Computed values

* tetragonal perovskite BTO, Y incorporated on the Ti sublattice: r2SCAN with HSE06 band edges + a polaron self-interaction correction (remark: the perfect host is probably unstable at 0 K; the carriers may be the host's own; a charge may not be stable; less sure for a partly filled d or f shell; the host's gap is unsure; the carriers probably lie mostly on the host's atoms; this method missed its lab check) transition level above valence band (+1/0) 0.19 eV, transition level below conduction band (+1/0) 3.12 eV
* β-gallium(III) oxide (C2/m), Rh incorporated on the Ga sublattice, Ga site, CN = 6 (O), d$_{avg}$ = 2.00 Å, M = 1 μB (q = +1), 0 μB (q = 0): DD-r2SCAN transition level above valence band (+1/0) 2.08 eV, transition level below conduction band (+1/0) 3.46 eV